DFT results

CsMn2B2 [I4/mmm], in the CsMn2P2 lattice
functional: PBE
net magnetic moment μ: 0.73 μB per atom

RhCu [P-6m2], (0001) biaxial strain, ε = +2%
functional: PBEsol
remark: doubtful
net magnetic moment μ: 0.16 μB per atom